Calculated properties

ordered Mg0.2Zn0.2Cd0.6Te (#1) by PET-OMat-S (machine-learned potential) => volume per atom 34.5 Å³/atom
RuPdO4 (#65) by MS0 => volume per atom 10.6 Å³/atom
chalcopyrite copper gallium ditelluride, +1% uniaxial strain along [100] by HSE06 => volume per atom 27.7 Å³/atom
WCdAl2 (#139) by PET-OMat-S (machine-learned potential) => volume per atom 16.6 Å³/atom